Calculated properties

| crystal | symmetry | method | result |
|---|---|---|---|
| MnTiHf | #74 | r²SCAN | Hf 5d PDOS at E_F (states/eV/Hf atom) 0.59; Ti 3d PDOS at E_F (states/eV/Ti atom) 1.18; Mn 3d PDOS at E_F (states/eV/Mn atom) 0.90 |
| Ga2IrCoFe2Ti2 | #115 | r²SCAN | Ti 3d PDOS at E_F (states/eV/Ti atom) 0.035; Fe 3d PDOS at E_F (states/eV/Fe atom) 0.097; Co 3d PDOS at E_F (states/eV/Co atom) 0.16; Ir 5d PDOS at E_F (states/eV/Ir atom) 0.010; Ga 4s PDOS at E_F (states/eV/Ga atom) 0.00; Ga 4p PDOS at E_F (states/eV/Ga atom) 0.008 |